Simulation summary

At the SCAN+rVV10 level, Ta5GaSi2 (space group I4/mcm) shows a D(E) averaged from about 0.4 eV below to about 0.4 eV above E_F of 0.264 states/eV per atom.
According to PET-OMat-S (machine-learned potential), Ga on the Mn site (GaMn) in MnCa2Se3 (space group Cmcm) (1 of 6 replaced) has a substitution energy of 0.29 eV.
According to r2SCAN, InAuNiRh (space group F-43m) has a D(E) averaged from about 0.4 eV below to about 0.4 eV above E_F of 0.599 states/eV per atom.
At the LDA level, BaTa2O6 (barium metatantalate) (space group C2/m) shows a m_e* of 1.02 mₑ.
At the HSE06 level, a neutral Cd-site vacancy (VCd) (next to 2 Cl and 4 O) in Cd5B3O9Cl (space group Cm) (36-atom supercell, referenced to the pure elements) (remark: doubtful: it includes the strain energy of another functional's geometry) shows an E_f of 5.87 eV.
According to HSE06, a neutral Cd-site vacancy (VCd) (site 2 of 4) in HgCd2Te3 (space group Cm) (36 atoms/cell) has a calculated largest E_g near the Fermi energy of 0.945 eV.
At the PBEsol level, ordered Hf3.5Ti0.5Ru (space group P1) shows a D(E) averaged from about 0.4 eV below to about 0.4 eV above E_F of 1.034 states/eV per atom and an excess enthalpy over a mechanical mixture of I4/m Ti4Ru and I4/m Hf4Ru of 11.29 meV per atom.
At the HSE06 level, Ir3MnLa2Si4 (space group P-4m2) shows a D(E) averaged from about 0.4 eV below to about 0.4 eV above E_F of 0.459 states/eV per atom, a spin polarisation near the Fermi level of 2.35 % and a highest spin magnetic moment among all atomic sites of 4.015 μ_B.
At the LDA level, a neutral P-site vacancy (VP) (site 2 of 2) in Al7P2As3Sb2 (space group R3m) (56-atom supercell, referenced to the pure elements) (remark: doubtful: it includes the strain energy of another functional's geometry) shows an E_f of 3.59 eV.
According to r2SCAN+SOC, Sn3CdTe4 (space group P4/mmm) (remark: doubtful: it includes the strain energy of another functional's geometry) has a ΔH_f of -0.28 eV atom⁻¹.
According to PET-OMat-S (machine-learned potential), Al2CuCo3 (space group P4mm) has a C44 of 132.9 GPa, a Voigt-Reuss-Hill Poisson ratio ν_VRH of 0.288, a polycrystalline P-wave velocity of 6.193 km s⁻¹, a polycrystalline shear wave velocity of 3.377 km s⁻¹ and a Debye temperature from elastic wave velocities of 493.0 K.
At the r2SCAN level, a (10-11)-oriented Cu2YMg4 surface (space group R-3m) (4.1 Å slab) shows an avg. NN distance r_NN of 2.672 Å, an extent of the slab's atomic coordinates along the surface normal of 4.143 Å and a minimum atomic pair distance r_min of 2.634 Å.
According to PBEsol, Ag on the Ni site (AgNi) (site 3 of 5) in Ni5Pt3 (space group R3m) (dopant: Ag, 20%) has a D(E) averaged from about 0.4 eV below to about 0.4 eV above E_F of 1.369 states/eV per atom, a spin polarisation near the Fermi level of -49.94 %, a net spin magnetic moment per cell of 3.507 μ_B and a highest spin magnetic moment among all atomic sites of 0.809 μ_B.
According to r2SCAN, Zn on the Cu site (ZnCu) in Al6CuTa (space group P4/mmm) (1 of 4 replaced) has a D(E) averaged from about 0.4 eV below to about 0.4 eV above E_F of 0.477 states/eV per atom.
At the MACE-MPA-0 (machine-learned potential) level, Sn2Ge3S2Se3 (space group Cm) shows a cell volume per atom of 24.3 Å³/atom.
At the HSE06 level, Sr5LuO12 (space group P1) (middle pair) shows a calculated largest E_g near the Fermi energy of 4.462 eV and a calculated ε(lowest unoccupied) − ε(highest occupied) of 4.462 eV.
According to r2SCAN+SOC, a (10-10)-oriented IrSc6Sb2 surface (space group P-62m) (13.2 Å slab) has a D(E) averaged from about 0.2 eV below to about 0.2 eV above E_F of 1.077 states/eV per atom.
According to SCAN+rVV10, a (010)-oriented Mg6S5Se surface (space group C2/m) (5.5 Å slab) has a calculated band gap of 1.12 eV.
According to r2SCAN, a neutral Ni-site vacancy (VNi) (site 3 of 3) in InZn4Ni5 (space group P4/mmm) (40 atoms/cell) has a D(E) averaged from about 0.4 eV below to about 0.4 eV above E_F of 0.464 states/eV per atom.
According to PBEsol+D3(BJ), GeS2 (germanium disulfide) (space group P21/c) (remark: doubtful) has a directionally averaged hole effective mass (harmonic mean) of 0.768 mₑ.
At the PBEsol level, the (110) surface of HfZrMoZn (space group F-43m) (7.0 Å film) shows an E_surf of 2.00 J/m^2.
At the PBEsol level, the (110) face of Mn2As (dimanganese arsenide) (space group F-43m) (9.7 Å slab) (remark: doubtful) shows a D(E) averaged from about 0.2 eV below to about 0.2 eV above E_F of 0.684 states/eV per atom, a spin polarisation near the Fermi level of 53.89 % and a highest spin magnetic moment among all atomic sites of 2.905 μ_B.
According to rev-vdW-DF2, TaSn3Te6Se2 (space group Pm) has a cell volume per atom of 30.0 Å³/atom.
At the LDA level, the (11-20) surface of Rb4KH5 (space group R-3m) (4.1 Å film) shows a VBM depth below vacuum of 3.24 eV.
At the r2SCAN+SOC level, the (100) surface of LuCu2Si2 (space group I4/mmm) (7.7 Å film) (remark: doubtful) shows a D(E) averaged from about 0.2 eV below to about 0.2 eV above E_F of 0.421 states/eV per atom.
At the PET-OMAD-S+D3(BJ) (machine-learned potential) level, Ga5P4Sb (space group I-4) (remark: without LO-TO splitting) shows an ω_max(Γ) of 386 cm^-1.
According to HISS, Sn substituting for Al in Zr5AlSb3 (space group P63/mcm) (1 in 4) has a D(E) averaged from about 0.4 eV below to about 0.4 eV above E_F of 0.347 states/eV per atom.
According to LDA, a (11-20)-oriented ZnLi4N2 surface (space group R-3m) (5.4 Å slab) has an electron affinity of 2.95 eV.
At the r2SCAN+SOC level, Ta substituting for Mo (next to 2 Mo, 8 Pt and 2 W) in WMoPt2 (space group Pm) (1 in 8) (remark: doubtful: it includes the strain energy of another functional's geometry) shows a substitution energy of -0.66 eV.
At the LDA level, Pt3SrBa3 (space group R-3) shows a D(E) averaged from about 0.4 eV below to about 0.4 eV above E_F of 0.466 states/eV per atom.
At the r2SCAN level, Al on the Zn site (AlZn) (4-fold site) in Zn4Th (space group I4/mmm) (1 of 20 replaced) shows a substitution energy of -0.41 eV.
According to PBEsol, Sn6Au3Pd (space group P21/c) has a lowest optical-branch frequency at the BZ center (negative for an imaginary mode) of 19.16 cm^-1.